Computed values

At the DFT (PBEsol) level, zinc blende ZnS (-2% isotropic strain within the (001) plane) shows an elastic strain energy of 4.752 meV atom⁻¹ and an average in-plane normal stress (+ tensile, − compressive) of -1.995 GPa.
According to DFT (PBEsol), the sodium tantalum niobium oxide Na2TaNbO6 (P4/mmm) (-4.5% isotropic strain within the (001) plane) has an elastic strain energy of 91.40 meV atom⁻¹ and an average in-plane normal stress (+ tensile, − compressive) of -29.23 GPa.
According to PW91, the lanthanum lutetium yttrium oxide LaLuY2O6 (P3m1) (-0.75% isotropic strain within the (0001) plane) (remark: doubtful: it includes the strain energy of another functional's geometry) has an elastic strain energy of 2.919 meV atom⁻¹.
According to MACE-MPA-0 (machine-learned potential), the tantalum niobium selenide TaNb3Se8 (P2/m) (uniaxially strained by -1.5% along [100]) has an elastic strain energy of 0.861 meV atom⁻¹ and a uniaxial stress σ (positive in tension) of -0.861 GPa.
According to DFT (PBEsol), rhombohedral tetraaluminium tricarbide (uniaxially strained by -2% along [0001]) has an elastic strain energy of 5.268 meV atom⁻¹ and a uniaxial stress σ (positive in tension) of -7.466 GPa.
At the REBO (force field) level, a 2D sheet of moly disulfide (MoS2) (in-plane ε_xx = ε_yy = -1.2%) shows an elastic strain energy of 5.316 meV atom⁻¹ and a mean in-plane 2D stress (positive = tensile) of -2.506 N/m.
According to DFT-LDA, monoclinic nickel diphosphide (C2/c) (+1.6% isotropic strain within the (100) plane) has an elastic strain energy of 9.928 meV atom⁻¹ and an average in-plane normal stress (+ tensile, − compressive) of 6.999 GPa.
According to PET-MAD-S 1.6 (machine-learned potential), Ta3Nb2C5 (R-3m) (-0.5% biaxial strain in the (0001) plane) has an elastic strain energy of 0.629 meV atom⁻¹ and an average in-plane normal stress (+ tensile, − compressive) of -1.726 GPa.
At the CHGNet 0.3.0 (machine-learned potential) level, Ni3IrGe2Si2 (I4mm) (-3% uniaxial strain along [110]) shows an elastic strain energy of -0.530 meV atom⁻¹ and a uniaxial stress σ (positive in tension) of 0.583 GPa.
According to MACE-MPA-0 (machine-learned potential), Al5AsIn2P2Sb4 (Cm) (uniaxially strained by -0.5% along [100]) has an elastic strain energy of 0.109 meV atom⁻¹ and a uniaxial stress σ (positive in tension) of -0.251 GPa.
At the PET-MAD-S 1.6 (machine-learned potential) level, lithium indium ditelluride (LiInTe2) (P3m1) (+1.5% isotropic strain within the (0001) plane) shows an elastic strain energy of 2.712 meV atom⁻¹ and an average in-plane normal stress (+ tensile, − compressive) of 0.867 GPa.
At the PET-MAD-S 1.6 (machine-learned potential) level, the aluminum gallium phosphide AlGaP2 (P3m1) (-2% isotropic strain within the (0001) plane) shows an elastic strain energy of 10.07 meV atom⁻¹ and an average in-plane normal stress (+ tensile, − compressive) of -4.080 GPa.
At the DFT (PBEsol) level, the strontium silver silicide SrAg2Si2 (I4/mmm) (+2% isotropic strain within the (001) plane) (remark: doubtful) shows an elastic strain energy of 5.521 meV atom⁻¹.
At the DFT (PBEsol) level, Na2GeO3 (Cmc21) (-3% biaxial strain in the (001) plane) shows an elastic strain energy of 10.13 meV atom⁻¹ and an average in-plane normal stress (+ tensile, − compressive) of -3.845 GPa.
According to DFT (PBE), Ge2HfO8Zr (I-4) (uniaxially strained by -1% along [110]) has an elastic strain energy of 0.944 meV atom⁻¹ and a uniaxial stress σ (positive in tension) of -2.657 GPa.
At the SevenNet-0 (machine-learned potential) level, the Ti-Ta-Nb-Al compound TiTaNbAl9 (Fmm2) (strained +3% in shear between [001] and [010]) shows an elastic strain energy of 1.112 meV atom⁻¹ and a τ_shear of 0.760 GPa.
According to SevenNet-l3i5 (machine-learned potential), the hafnium zirconium silicide HfZrSi2 (Pmc21) (-0.8% isotropic strain within the (010) plane) has an elastic strain energy of 1.875 meV atom⁻¹ and an average in-plane normal stress (+ tensile, − compressive) of -2.164 GPa.
According to MACE-MPA-0 (machine-learned potential), GeN4Sn2 (P21/m) (uniaxially strained by +2% along [001]) has an elastic strain energy of 2.017 meV atom⁻¹ and a uniaxial stress σ (positive in tension) of 2.107 GPa.
At the Vashishta (force field) level, SiO2 (P6322) (-1.2% biaxial strain in the (10-10) plane) shows an elastic strain energy of -0.608 meV atom⁻¹ and an average in-plane normal stress (+ tensile, − compressive) of -0.116 GPa.
According to PET-OMAD-S (machine-learned potential), Cu6Al5 (C2/c) (+3% biaxial strain in the (001) plane) has an elastic strain energy of 8.142 meV atom⁻¹ and an average in-plane normal stress (+ tensile, − compressive) of 2.679 GPa.
According to PET-OMat-S (machine-learned potential), tetragonal hafnium(IV) oxide (under uniaxial strain of +2% in the [001] direction, other dimensions fixed) has an elastic strain energy of 3.569 meV atom⁻¹ and a uniaxial stress σ (positive in tension) of 4.832 GPa.
According to MACE-MPA-0 (machine-learned potential), Ga2NP (P3m1) (-1% isotropic strain within the (0001) plane) has an elastic strain energy of 1.310 meV atom⁻¹ and an average in-plane normal stress (+ tensile, − compressive) of -1.306 GPa.
According to DFT (PBEsol), the lanthanum bismuth aluminum oxide LaBiAl2O6 (I-42m) (uniaxially strained by +1.5% along [100]) has an elastic strain energy of 2.047 meV atom⁻¹ and a uniaxial stress σ (positive in tension) of 4.280 GPa.
At the PET-OMat-S (machine-learned potential) level, zinc metasilicate (ZnSiO3) (Ibam) (uniaxially strained by +1.2% along [001]) shows an elastic strain energy of 1.074 meV atom⁻¹ and a uniaxial stress σ (positive in tension) of 2.037 GPa.